DFT results

Task: estimate the r²SCAN result for Ta<sub>5</sub>Mo<sub>4</sub>Mn (space group P4/mmm).
Answer: R(450 nm) 51 %, R(550 nm) 51 %, R(633 nm) 53 % and R(650 nm) 54 %

Q: What does r²SCAN give for Ni3Cu2Al2 (space group C2/m)?
A: The R(450 nm) is 51 %, the R(550 nm) is 59 %, the R(633 nm) is 64 % and the R(650 nm) is 65 %.